Simulation summary

ordered ZnSi₀.₇₅Ge₀.₂₅O₃ in P1̄ / LDA / theoretical band-gap energy 3.22 eV
Mg4ZnSe5 in R3m / N12-SX / theoretical band-gap energy 3.11 eV
BeAg2SnS4 in I-42m, (100) surface, 5.2 Å film / HISS / theoretical band-gap energy 1.76 eV
Sr-Pt-In compound SrPtIn, (001) thin film, about 14 Å thick (on the ordered crystal's own axes), with Au for the outermost Pt / HISS / theoretical band-gap energy 0.00 eV
ordered TaWS₃.₅Se₀.₅ in Cm, ultrathin sheet, 2 layers / r2SCAN+D3(BJ) (remark: doubtful: the gap is so narrow that the bands may be crossed or inverted) / theoretical band-gap energy 0.09 eV
Zr-Au compound ZrAu₂, (100) thin film, about 7 Å thick, with Cu for the outermost Au / BLYP / theoretical band-gap energy 0.00 eV
Mg-Au-Ga compound MgAu₂Ga in P6₃/mmc, (101̄0)-oriented surface, 7.6 Å film / HSE06 / theoretical band-gap energy 0.00 eV
Mg-Ti compound MgTi in P4/nmm, (101)-oriented surface, 13.7 Å film / SCAN+rVV10 / theoretical band-gap energy 0.00 eV
calcium nickel antimonide CaNi₄Sb₂ in P4₂/mnm, (100)-oriented surface, 3.8 Å film / HSE06 / theoretical band-gap energy 0.00 eV
platinum titanium silicide Pt₄TiSi₃ in Cmm2 / PBEsol / theoretical band-gap energy 0.00 eV
La-Y-Ag-Al compound LaYAgAl in P4mm, (110)-oriented surface, 5.0 Å film / PBEsol / theoretical band-gap energy 0.00 eV
V-Cr-Fe compound VCrFe₂ in F4̄3m / PBEsol+DMFT / theoretical band-gap energy 0.00 eV
Ge1 Hf1 O8 Ti2(010) surface in Immm, 9.7 Å film / HSE06 / theoretical band-gap energy 3.10 eV
PdAg3 in Pmmn / HSE06 / theoretical band-gap energy 0.00 eV
V-Mn-Ga compound VMn₅Ga₄ in P4/mmm, (110)-oriented surface, 8.0 Å film / LDA (remark: doubtful) / theoretical band-gap energy 0.00 eV
Cd4HgSSe4 in Imm2 / HISS / theoretical band-gap energy 1.56 eV